DFT results

With r2SCAN, we obtain for tin on the gallium site with added hydrogen near the interface of a-SiO2 on a-InGaZnO4 (2.6 Å into the a-InGaZnO4 from interface 1) (remark: one site in one model; not checked against measurements) a H binding energy with EF at the valence band edge of a-InGaZnO4 (free-atom reference, positive = bound) of 4.28 eV, a binding energy of H relative to a free H atom (positive if bound), Fermi level at midgap of amorphous InGaZnO4 of 3.52 eV and a binding energy Eb referenced to an isolated H atom, positive for a bound state, for the Fermi level at the conduction band minimum of amorphous InGaZnO4 of 2.77 eV.